{"compound": "ordered Zr0.5Ti0.5As", "space_group": "#160", "method": "PET-OMat-S (machine-learned potential)", "remark": "without LO-TO splitting", "highest optical phonon frequency at Γ [cm-1]": 283}
{"compound": "CoFe7 (100)", "space_group": "#139", "system": "9.9 Å thin film", "method": "HSE06", "theoretical energy gap [eV]": 0.00}
{"compound": "Au3Cu13", "space_group": "Amm2", "system": "Pt substituting for Au (next to 2 Au and 10 Cu), 1 in 6", "method": "BEEF-vdW", "remark": "doubtful: it includes the strain energy of another functional's geometry", "energy of substitution [eV]": -0.47}
{"compound": "Tc2P3", "space_group": "#12", "system": "V_P^{0} center (site 3 of 3), 30-atom supercell", "method": "HSEsol", "N(E) within ~0.4 eV of EF [states/eV per atom]": 0.284}
{"compound": "Pt4SSe4Te3", "space_group": "#8", "system": "V_Se^{0} center (site 4 of 4), 24-atom supercell", "method": "r²SCAN+rVV10", "mean outward NN displacement Δr around the defect [Å]": 0.051, "maximum host-atom displacement [Å]": 0.188}
{"compound": "Hf2Pd3In", "space_group": "P-3m1", "system": "(10-10) surface, 12.0 Å film", "method": "BEEF-vdW", "remark": "doubtful: it includes the strain energy of another functional's geometry", "E_surf [J/m2]": 1.52}
{"compound": "SnMnSe4", "space_group": "#12", "method": "r²SCAN+rVV10", "atomic volume [Å^3/atom]": 23.8}
{"compound": "RhAu2Bi4", "space_group": "C2/m", "system": "neutral Au vacancy (next to 6 Bi and 2 Rh), 28-atom cell", "method": "HSE06", "N(E) within ~0.4 eV of EF [states/eV per atom]": 0.404}
{"compound": "CuZr6As2", "system": "slab cut parallel to the (10-10) plane, around 13 Å in thickness, indices relative to the ordered structure's axes, outermost Zr exchanged for Nb", "method": "PBEsol", "DOS spin polarization near EF [%]": 3.39}
{"compound": "ordered Cd0.8Hg0.2O (100)", "space_group": "#12", "system": "9.6 Å thin film", "method": "PBEsol", "E_surf [J/m2]": 1.44}
{"compound": "Na4Ag2SbBi", "space_group": "Amm2", "system": "neutral Bi-on-Na antisite (site 2 of 2), 32-atom cell, from the pure elements", "method": "PET-OMat-S (machine-learned potential)", "defect formation enthalpy ΔHf [eV]": 1.30}
{"compound": "Si7C3", "space_group": "#119", "system": "V_Si^{0} center (site 3 of 4), 50-atom supercell", "method": "PBEsol", "N(E) within ~0.4 eV of EF [states/eV per atom]": 0.123}
{"compound": "YbB12", "space_group": "Fm-3m", "system": "(001) surface, 3.7 Å film", "method": "r2SCAN", "average nearest-neighbor distance [Å]": 1.734, "slab thickness between the outermost nuclei [Å]": 2.451, "minimum distance between any two atoms [Å]": 1.648}
{"compound": "HfNb3WC5", "space_group": "R3m", "system": "Ti substituting for Hf, 1 in 4", "method": "PBEsol", "remark": "doubtful: the cells may differ in a second way, such as a distortion that only some of them made, so their differences needn't come from the stated change", "N(E) within ~0.4 eV of EF [states/eV per atom]": 0.334}
{"compound": "ZnIrSr2 (11-20)", "space_group": "#160", "system": "10.8 Å thin film", "method": "r²SCAN+SOC", "vacuum work function [eV]": 2.86}
{"compound": "WMo3S3Te5", "space_group": "Pm", "method": "HSE06", "theoretical width of the largest electronic gap close to EF [eV]": 1.142, "theoretical occupied-unoccupied gap [eV]": 1.142}
{"compound": "hcp aluminum", "space_group": "#194", "system": "Au_Al center, 1 in every 36 substituted", "method": "revTPSS", "remark": "doubtful", "N(E) within ~0.4 eV of EF [states/eV per atom]": 0.378}
{"compound": "AuZr4As", "space_group": "#124", "method": "OFR2", "N(E) within ~0.4 eV of EF [states/eV per atom]": 0.805}
{"compound": "PtGa2In6O8", "space_group": "#225", "system": "Pb_Ga center, 1 in every 4 substituted", "method": "r²SCAN+rVV10", "theoretical width of the largest electronic gap close to EF [eV]": 1.958, "theoretical occupied-unoccupied gap [eV]": 0.000}
{"compound": "LaSrTeSe", "space_group": "#160", "method": "HSE06", "N(E) within ~0.4 eV of EF [states/eV per atom]": 0.381}
{"compound": "Mg4La2PtCu", "space_group": "Amm2", "method": "PBEsol+SOC", "N(E) within ~0.4 eV of EF [states/eV per atom]": 0.596}
{"compound": "lithium niobite", "space_group": "#194", "system": "Ce_Nb center, 1 in every 8 substituted", "method": "r2SCAN", "remark": "doubtful: the moment doesn't fit the electron count, so bands are partly filled on this k-mesh", "total spin magnetic moment of the cell [μ_B]": 0.874, "highest spin magnetic moment among all atomic sites [μ_B]": 0.160}
{"compound": "CdIn4Sb4S", "space_group": "Cm", "system": "Ge substituting for Sb (site 4 of 4), 1 in 12", "method": "HSE06", "theoretical occupied-unoccupied gap [eV]": 0.000}
{"compound": "MnLaSbO6", "space_group": "#149", "method": "PBEsol", "atomic volume [Å^3/atom]": 13.1}